First-principles data

1. TaNb₂C₃ (C2/m, monoclinic), C2/m order: r2SCAN meta-GGA DOS near EF (about ±0.4 eV) 0.342 states/eV per atom
2. NbGeO₄ (Cmmm, orthorhombic): r2SCAN meta-GGA DOS near EF (about ±0.2 eV) 0.223 states/eV per atom
3. RhIrO₄ (Cmmm, orthorhombic), +1.6% uniaxial strain along [001]: GGA-PBEsol mean atomic volume 10 Å³ per atom
4. AlBN2 (Pmm2): rev-vdW-DF2 formation energy from the elements -0.9 eV/atom
5. SbGaSe₂Te, sheet: DFT-LDA (remark: doubtful) WF 4.6 eV
6. tantala (Pmmn, orthorhombic), -1.5% uniaxial strain along [001]: GGA-PBE (remark: doubtful) reciprocal of the direction-averaged inverse hole effective mass 2.198 mₑ
7. nickel monosulfide (Fm-3m, cubic), +3% uniaxial strain along [111]: DFT-LDA magnetic moment per atom 0.0 μB per atom
8. Si₃Sb₄ (P6₃/m, hexagonal), +1.5% uniaxial strain along [1-100]: GGA-PBEsol mean atomic volume 32 Å³ per atom